Calculated properties

With r2SCAN+SOC, we obtain for KHg2AlSe4 (space group I222) a spin splitting ΔEVB of 30 meV, a k-linear spin-splitting coefficient of the valence band of 0.30 eV Å, a spin splitting of the conduction band of 0.00 meV and a conduction-band spin-splitting coefficient α of 0.09 eV Å.